Task: estimate the HSE06 ΔSCF on r2SCAN+rVV10 geometries result for a C atom (in a molecule with no bond to the surface; bonded to 3 H and Si; one of 3 alike) of intact adsorbed SiMe3(NEt2) on amorphous SiO2 bearing 4.1 OH groups per square nanometer (surface coverage 0.69 nm⁻²) (remark: not checked against measurements; one small patch, and a learned potential made the glass; the surface is metastable, as it has a lower form; at best metastable, as a reacted form is lower).
Answer: core-level C 1s binding-energy shift (relative to C bonded to 3 H and Si in gaseous SiMe3(NEt2)) 0.00 eV